Computed values

Compound & Space group & Method & Calculated E_gap with SO coupling [eV] \\
\hline
Au3In4 & C2/m & DFT (r2SCAN) & 0.00 \\
intermetallic CaScHfPt2 & No. 119 & DFT (r2SCAN) & 0.00 \\
NpCmPo6 & No. 38 & r²SCAN+rVV10 & 0.00 \\
PaFeAsN & No. 129 & DFT (r2SCAN) & 0.00 \\
Ag2Au2Zn7 & C2/m & DFT (r2SCAN) & 0.00 \\
YMgAuGa & F-43m & DFT (r2SCAN) & 0.00 \\
SrCrAmNbO6 & No. 216 & r²SCAN+U & 0.00 \\
CuMnSnS4 (copper manganese tin sulfide) & No. 74 & DFT (r2SCAN) & 0.00 \\